First-principles data

According to ωB97X-D3(BJ), the gas-phase ligand exchange Hf(N(CH3)2)3Cp + SiH2Cl2 → Hf(N(CH3)2)2CpCl + SiH2ClN(CH3)2 has a length of the newly formed Hf–Cl bond in the first product of 2.41 angstrom, a first-product Mayer bond order for the newly created Hf–Cl bond of 1.01, a net atomic charge of Hf in the first product by Hirshfeld partitioning of 0.58 e, an interatomic distance R(Si-N) of the newly created bond in the second product of 1.70 angstrom, a Si-N Mayer BO (bond formed, product 2) of 1.21 and a Si Hirshfeld charge (product 2) of 0.36 e.